DFT results

| Formula | Space group | System | Method | Result |
|---|---|---|---|---|
| TiO2 | Fm-3m | on the lattice of ZrO2 | PET-MAD-S 1.6 (machine-learned potential) | lowest optical phonon at the zone centre (negative if imaginary) -259.6 cm⁻¹ |
| tetragonal Zn₃SeTe₂ | I-4m2 | - | PBEsol | lowest optical phonon at the zone centre (negative if imaginary) 50.68 cm⁻¹ |
| Co3S4 | Fd-3m | +1.5% biaxial strain in the (001) plane | PBEsol | lowest optical phonon at the zone centre (negative if imaginary) 99.75 cm⁻¹ |
| tetragonal AlCu₂Ti | P4mm | - | PBE | lowest optical phonon at the zone centre (negative if imaginary) 170.3 cm⁻¹ |
| hexagonal Zn₂Cd | P6/mmm | - | PBEsol | lowest optical phonon at the zone centre (negative if imaginary) 42.13 cm⁻¹ |
| trigonal Ca₂SrF₆ | P-3m1 | - | PBEsol | lowest optical phonon at the zone centre (negative if imaginary) 95.86 cm⁻¹; mean electronic relative permittivity 2.314; long-wavelength refractive index (mean over directions) 1.521; birefringence (extraordinary less ordinary index) 0.003 |
| tetragonal Nb₂SrBaO₆ | P4/mmm | - | MACE-MPA-0 (machine-learned potential) | lowest optical phonon at the zone centre (negative if imaginary) 46.92 cm⁻¹ |
| tetragonal GeSn₂N₄ | I-42d | at 4 GPa | PBE | lowest optical phonon at the zone centre (negative if imaginary) 79.25 cm⁻¹ |
| antifluorite lithium telluride | Fm-3m | +2.25% uniaxial strain along [001] | rSCAN | lowest optical phonon at the zone centre (negative if imaginary) 241.4 cm⁻¹ |
| rhombohedral Li₅NCl₂ | R-3m | at 6 GPa | PET-MAD-S 1.6+D3(BJ) (machine-learned potential) | lowest optical phonon at the zone centre (negative if imaginary) 138.2 cm⁻¹ |
| AlB2-type Zn₂Sc | - | at 3 GPa | SevenNet-0 (machine-learned potential) | lowest optical phonon at the zone centre (negative if imaginary) 72.96 cm⁻¹ |
| hexagonal manganese selenide | P6₃/mmc | +1.5% biaxial strain in the (10-10) plane | PBE | lowest optical phonon at the zone centre (negative if imaginary) 73.48 cm⁻¹ |
| tetragonal FeMgO₂ | P4/mmm | - | PET-OMat-S (machine-learned potential) | lowest optical phonon at the zone centre (negative if imaginary) -247.3 cm⁻¹ |
| trigonal AlGaCO | P3m1 | +2.4% uniaxial strain along [0001] | PBEsol | lowest optical phonon at the zone centre (negative if imaginary) 150.3 cm⁻¹ |
| ZrHf3N4 | R-3m | - | SevenNet-l3i5 (machine-learned potential) | lowest optical phonon at the zone centre (negative if imaginary) 82.06 cm⁻¹ |
| tetragonal InBa₂AsO₆ | P4/mmm | - | PBEsol | lowest optical phonon at the zone centre (negative if imaginary) -327.7 cm⁻¹ |
| K2VNbO6 | Fm-3m | - | PBEsol | lowest optical phonon at the zone centre (negative if imaginary) -353.6 cm⁻¹ |
| 3R-MoS2 | R3m | - | PBE+D3(BJ) | lowest optical phonon at the zone centre (negative if imaginary) 286.1 cm⁻¹ |
| cubic Zn₃V | Pm-3m | - | PBE | lowest optical phonon at the zone centre (negative if imaginary) 149.1 cm⁻¹ |
| vanadium disulfide | - | two-dimensional crystal, +3% biaxial strain in its plane | SevenNet-l3i5+D3(BJ) (machine-learned potential) | lowest optical phonon at the zone centre (negative if imaginary) 183.8 cm⁻¹ |
| trigonal Ge₃C | P3m1 | - | GFN1-xTB (tight binding) | lowest optical phonon at the zone centre (negative if imaginary) 60.07 cm⁻¹ |
| tetragonal ordered Sn₀.₅Ge₀.₅O₂ | I-4m2 | -1.2% uniaxial strain along [001] | PBE+D3(BJ) | lowest optical phonon at the zone centre (negative if imaginary) 126.7 cm⁻¹ |
| cubic perovskite TaSrO₃ | - | - | PBEsol | lowest optical phonon at the zone centre (negative if imaginary) 86.73 cm⁻¹ |
| rhombohedral Zn₃MgCa₂O₆ | R3 | - | SevenNet-l3i5 (machine-learned potential) | lowest optical phonon at the zone centre (negative if imaginary) 100.8 cm⁻¹ |